DFT results

Task: estimate the DFT (r2SCAN) result for MgTiRuPt (space group F$\bar{4}$3m, #216).
Answer: B$_0$ 188 GPa

Task: estimate the DFT (r2SCAN) result for Y$_2$Ru (space group Pnnm, #58).
Answer: mass per unit volume 5.60 g/cm³, E$_{hull}$ (compound itself excluded from the hull) 111 meV per atom, cohesive energy (E$_{coh}$) 5.06 eV atom⁻¹ and density of states at the Fermi energy 0.28 per eV per atom

Task: estimate the DFT (r2SCAN) result for orthorhombic MgCoCrO₄ (space group Imma).
Answer: ΔH$_f$ -2.22 eV atom⁻¹

Q: What does DFT (r2SCAN) give for PrNiGe2 (space group Cmcm) (remark: 4f levels left out)?
A: The computed E$_g$ is 0.00 eV.

Task: estimate the DFT (r2SCAN) result for the (210) surface of Ta6FeIr (space group Pm-3).
Answer: γ$_{surf}$ 2.99 J/m^2

Q: What does r2SCAN+rVV10 give for SnSi$_4$ (space group I4$_1$/a, #88)?
A: The magnetization M is 0.00 Bohr magnetons per atom.

Q: What does r2SCAN+rVV10 give for CaPbMgTe$_3$ (space group P3m1, #156)?
A: The atomic volume is 30.8 Å^3/atom.

Q: What does AMSET in r2SCAN give for Si2O3Cl2 (space group R-3) (temperature: 300, carriers: electrons, doping: 19)?
A: The μ$_e$ (AMSET, 300 K) is 95 cm²/Vs, the Seebeck coefficient calculated with AMSET at 300 K and an electron concentration of 10¹⁹ cm⁻³ is -209 μV/K and the maximum n-type power factor at 300 K (AMSET) is 2.8 μW/(cm K²).